Computed values

compound & symmetry & system & method & remark & result \\
\hline
Hf4SiP & P4/mcc, no. 124 & - & r2SCAN & - & density of states N(E) averaged over approximately EF ± 0.4 eV 0.357 states/eV per atom \\
NbW3S7Te & P3m1 & N substituting for S (site 4 of 7), 1 in 21 & HISS & - & density of states N(E) averaged over approximately EF ± 0.4 eV 0.246 states/eV per atom \\
HgAg2I4 & I-4, no. 82 & V_I^×, 35-atom cell, from the pure elements & LDA & doubtful: it includes the strain energy of another functional's geometry & formation enthalpy 2.63 eV \\
CrB-type NiB & - & - & MS1 & - & density of states N(E) averaged over approximately EF ± 0.4 eV 0.289 states/eV per atom \\
Cd5S4Se & I-4, no. 82 & - & SevenNet-0+D3(BJ) (machine-learned potential) & - & elastic stiffness constant C44 16.30 GPa; Poisson's ratio (Voigt–Reuss–Hill average) 0.418; speed of sound (longitudinal, polycrystalline) 3.726 km s⁻¹; isotropic aggregate VS 1.398 km s⁻¹; Debye temperature derived from elastic moduli 159.6 K \\
Y4SiSb2 & I-42d, no. 122 & As_Sb, 1 in 8 & r²SCAN+rVV10 & - & density of states N(E) averaged over approximately EF ± 0.4 eV 0.760 states/eV per atom \\
Al3GaSb4 & I-42m, no. 121 & Bi_Sb, 1 in 20 & LDA & doubtful: it includes the strain energy of another functional's geometry & substitution energy 0.42 eV \\
Co2Mn & Cmcm, no. 63 & (001) surface, 3.9 Å film & PBEsol & - & mean nearest-neighbour distance 2.305 Å; film thickness (nucleus to nucleus) 1.953 Å; minimum atomic pair distance r_min 2.295 Å \\
Zr2TaSe5Te & Cm & sheet, 1 layer & rVV10 & doubtful & workfunction 5.04 eV \\
PtCaP & P213, no. 198 & (110) surface, 8.7 Å film & r2SCAN & - & mean nearest-neighbour distance 2.490 Å; film thickness (nucleus to nucleus) 7.874 Å; minimum atomic pair distance r_min 2.267 Å \\
AlTi4SiN2 & P-6m2, no. 187 & (11-20) surface, 5.9 Å film & r²SCAN+D3(BJ) & - & workfunction 3.52 eV \\
ZrIrIn5 & P4/mmm & neutral Ir vacancy, 28-atom cell, from the pure elements & r²SCAN+SOC & - & formation enthalpy 1.15 eV \\